At the r2SCAN+rVV10//rev-vdW-DF2 level, the reaction CH3CH2CH3* → CH3CH2CH2* + H* on Ru/Si-terminated CsCl-type RuSi(110) (remark: not checked against measurements) shows a reaction energy with each species adsorbed separately of 0.56 eV. According to ωB97M-V//ωB97X-D3(BJ), gaseous C3F8 (name: octafluoropropane) has an energy change on structural relaxation of the cation after vertical ionization of -1.16 eV. At the r2SCAN-D4//ωB97X-D3(BJ) level, the gas-phase dissociative electron attachment e⁻ + Si(OH)(OMe)3 → Si(OH)(OMe)2⁻ + OCH3 (remark: not checked against measurements) shows a thermochemical threshold E_th(0 K) of 3.76 eV. According to HSE06, Sr-doped polar orthorhombic ZrO2 (Pca2₁) with Sr on 6.25% of cation sites and charge-compensating vacancies on 3.12% of O sites (stress-free, Zr30Sr2O62 SQS supercell, one configuration) has a direction-averaged clamped-strain static permittivity of 26.0, a static relative permittivity ε_r along the long axis a at constant strain of 23.1, an ε_22^S (static) of 25.9 and a static dielectric constant parallel to the polarization axis c at constant strain of 29.0. At the ωB97X-D3(BJ) level, gaseous Rh(PF3)3⁻ (singlet, anion of: tris(trifluorophosphine)rhodium) shows a Hirshfeld charge on Rh of -0.15 e and a Hirshfeld charge on each trifluorophosphine ligand of -0.28 e. At the B2GP-PLYP-D3(BJ)//ωB97X-D3(BJ) level, gaseous SnF4(OH2) (name: aquatetrafluorotin) (remark: not checked against measurements; DFT may falsely share the charge between the ion's pieces) shows an ionization energy (adiabatic, cation in loosely held pieces) of 11.97 eV. According to PBEsol, the chlorine interstitial in C in Fd-3m, No. 227 (lowest-energy structure on the migration pathway) (remark: the same calculation in r2SCAN missed its lab check) has a ΔV_rel (q = +1, E_F = E_V) of 17.8 Å³ and a relaxation volume in charge state +1 with the Fermi level at the conduction band minimum of 18.6 Å³. At the HSE06 on r2SCAN+rVV10 geometries level, the 180° ferroelectric domain wall parallel to (010) in the polar orthorhombic (Pca2_1) phase of HfO2 (wall model: tetragonal pattern reversed, polar layers in register (local Pbca symmetry), ε_biaxial = -1% across the polar axis) (remark: not checked against measurements) shows a calculated bandgap (of a single domain, on the supercell's k-mesh) of 6.13 eV, a calculated bandgap (with the walls, on the supercell's k-mesh) of 6.05 eV, an upward shift of the valence band top from its single-domain position of -0.01 eV and an E_c − E_c(single domain) of -0.09 eV. At the r2SCAN+rVV10//rev-vdW-DF2 level, the reaction CH3NC* → CH3N* + C* on Mo(321) (remark: not checked against measurements) shows a reaction energy with each species adsorbed separately of -0.72 eV. According to rev-vdW-DF2, HBr adsorbate on a clean RuAl(110) substrate (1.00 intact molecules per nm²) (remark: at best metastable, as a reacted form is lower in r2SCAN+rVV10) has a min. d(Br–Ru), adsorbate Br to surface Ru of 2.65 Å. At the RPBE//r2SCAN+rVV10 level, the reaction Ga* + 3 F* + 3 Zn(C2H5)2(g) → Ga vacancy + Ga(C2H5)3(g) + 3 ZnF(C2H5)(g) at a top Ga atom (originally bonded to 3 F and 2 O) on fluorine-passivated β-Ga2O3(010) with 11.6 fluorine atoms per nm² (1.37 nm² surface cell) (remark: r2SCAN+rVV10 missed its lab check on which materials etch; the surface is metastable, as it has a lower form) shows a total reaction energy per atom removed of 1.52 eV. At the unimolecular rate theory on ωB97M(2)//PBE0-D3(BJ) level, gaseous Cl2 (10 Pa diluted in 100 Pa N2) (remark: the same calculation in ωB97M-V missed its lab check on main-group rates) shows a log10 of the upper-bound overall first-order rate of one-step unimolecular decomposition in s⁻¹ at 100 °C of -25.3, a log10 of the upper-bound overall first-order rate of one-step unimolecular decomposition in s⁻¹ at 200 °C of -18.5, a log10 of the upper-bound overall first-order rate of one-step unimolecular decomposition in s⁻¹ at 300 °C of -14.1 and a log10 of the upper-bound overall first-order rate of one-step unimolecular decomposition in s⁻¹ at 400 °C of -11.0. At the LAK on r2SCAN geometries level, an O atom (bonded to 4 In; 3.23 Å from the defect) at an O vacancy (charge 0; the missing O was bonded to 3 In; nearest metals In at 1.9 Å, In at 2.0 Å, In at 2.3 Å, In at 3.5 Å and In at 3.8 Å) in amorphous phase of In-Ga-Zn-O with 10:1:1 cation stoichiometry (remark: such values missed their lab check; a learned potential made the glass; it may ionize in a larger cell) shows a nuclear quadrupole coupling constant C_Q of ¹⁷O of 1.65 MHz. At the rev-vdW-DF2 level, cyclo[C(CH3)CH2CH2CHCH] adsorbed on Ir(211) shows a Bader charge on the adsorbate (net) of -0.03 e, a ΔWF on adsorption, 1.09 nm² per adsorbate of -0.92 eV and a maximum harmonic vibrational wavenumber of the adsorbate of 3061 cm^-1. According to PBE0-D3(BJ)//ωB97X-D3(BJ), MoO3 + CO → MoO2 + CO2 (O transfer, gas phase) (remark: the same calculation in ωB97M-V missed its lab check on activation energies) has an enthalpy of activation at 298 K (triplet pathway, from separated reactants) of 132.8 kJ mol⁻¹. According to r2SCAN, a free-standing 1.23 nm thick (111) film of CoSi2 in Fm-3m (12 atomic layers, both faces Si-terminated and cut 0.77 Å above the next Co layer, 300 K, current along [1-21]) (remark: not checked against measurements) has a ballistic conductance per width G/W at -0.2 eV relative to the Fermi level of 13.4 G₀/nm, a ballistic conductance per width G/W at -0.1 eV relative to the Fermi level of 13.4 G₀/nm, a ballistic conductance per width G/W at +0.1 eV relative to the Fermi level of 12.1 G₀/nm and a ballistic conductance per width G/W at +0.2 eV relative to the Fermi level of 10.6 G₀/nm. At the r2SCAN level, the 12 O atoms (those within 4 Å of the defect) at interstitial H (charge -1; as H on metal; nearest metals In at 1.8 Å, Zn at 1.8 Å, In at 2.8 Å, Zn at 2.8 Å and Zn at 3.0 Å) in amorphous phase of In-Ga-Zn-O with 3:1:2 cation stoichiometry (remark: not checked against measurements; a learned potential made the glass; usually not the lowest form at this charge; includes a lasting rearrangement of the glass; without the cell's charged background, about 0.2 eV higher per unit of positive charge) shows an average initial-state O 1s BE shift vs. the same atoms in the defect-free cell of 0.00 eV. At the r2SCAN-D4//ωB97X-D3(BJ) level, the reaction Au(PF3)(g) + e⁻ → Au(g) + PF3⁺(g) + 2e⁻ (remark: not checked against measurements) shows a thermochemical threshold E_th(0 K) of 12.17 eV. At the HSE06 on r2SCAN geometries level, an O atom (bonded to 2 In and 2 Zn; to 2 In and 3 Zn without the defect; 2.44 Å from the defect) at an O vacancy (charge +2; the missing O was bonded to 3 In; nearest metals In at 2.1 Å, In at 2.3 Å, In at 2.9 Å, Zn at 2.9 Å and Zn at 3.1 Å) in amorphous indium-zinc oxide (1:5 In:Zn) (remark: such values missed their lab check; a learned potential made the glass; includes a lasting rearrangement of the glass) shows a nuclear quadrupole coupling constant C_Q of ¹⁷O of -1.20 MHz. According to harmonic free energies on RPBE//rev-vdW-DF2, NO/HfN(100), Hf/N-terminated surface (surface cell area 1.03 nm²) (remark: not checked against measurements; rough, and ignores reactions; a lower bound, as no denser layer was counted) has an equilibrium surface density of the adlayer, 200 °C, 10 Pa NO of 5.8 per nm² and an equilibrium surface density of the adlayer, 300 °C, 10 Pa NO of 5.8 per nm². According to r2SCAN+rVV10 with HSE06 band edges, Mn on W's site in 2H-WSe2 in P63/mmc (in the growth that favours it most, with chemical potentials relative to the elements of -1.79 eV for Mn and -1.45 eV for W) (remark: not checked against measurements) has an E_form at the VBM (q = 0) of 1.72 eV, an E_form at the VBM (q = -1) of 2.63 eV, an E_form at the VBM (q = -2) of 4.06 eV and a formation energy with the Fermi level at midgap of 1.72 eV. According to rev-vdW-DF2, the reaction SiH3CH2CHCH2(a) → SiH2CH2CHCH2(a) + H(a) on δ-Ni2Si(100), Ni termination, b < a < c axis convention (remark: it probably has a faster way to split) has a Si-H bond length in the transition state (breaking bond) of 2.09 Å, a transition-state imaginary-mode wavenumber with immobile slab atoms, sign dropped of 374 cm^-1, a q_ads(TS), net Bader charge of -0.05 e and a ZPE difference between transition state and initial state of -0.04 eV. According to B2GP-PLYP-D3(BJ)//ωB97X-D3(BJ), gaseous GeFCl (name: chlorofluorogermylene) has a vertical ionization energy of 10.99 eV. According to HSE06, wurtzite GaN with Mg on 4.17% of the cation sites and Zr on 4.17% of the cation sites (stress-free, one quasi-random Ga44Mg2Zr2N48 cell) (remark: not checked against measurements) has a k_t^2 of 2.5 %.